Compound & Space group & Case & Theory & Remark & Result \\
\hline
Ti7VC4 & R3m & - & WC & doubtful: it includes the strain energy of another functional's geometry & E_form -0.7 eV per atom \\
Fe-Co-Al compound Fe2CoAl & F-43m, cubic & - & PET-OMat-S (machine-learned potential) & - & atomic volume 11 A^3/atom \\
HfRh4Ga3 & P4/mmm & neutral Ga vacancy (site 3 of 3), 32-atom cell, from the pure elements & DFT-PBEsol & - & E_f 1.7 eV \\
ordered CdS0.25Te0.75 & Amm2, orthorhombic & Bi at the Te position (Bi_Te) (site 2 of 2), substitution level 1/12 & AM05 & doubtful: it includes the strain energy of another functional's geometry & ΔE_sub 2.0 eV \\
La-Ru-Sn compound La5RuSn2 & - & (010) slab, ca. 12 Å thick, in the ordered crystal's own setting, outermost La sites occupied by Lu & SG4 & - & calculated bandgap energy 0.0 eV \\
ε-Ag3Sn & - & - & DFT-PBEsol & - & density of electronic states g(E) within roughly 0.4 eV on either side of the Fermi level 0.247 states/eV per atom \\
Sc-Co-Pd compound Sc5Co4Pd & P4/mmm, tetragonal & (110) facet, film 6.5 angstroms in thickness & DFT-r2SCAN & - & calculated bandgap energy 0.0 eV \\
InAlNSb & P3m1, trigonal & neutral Al antisite on the In site (Al_In), supercell size: 36 atoms, reference: pure elements & MS-PBEl & doubtful: it includes the strain energy of another functional's geometry & E_f -1.2 eV \\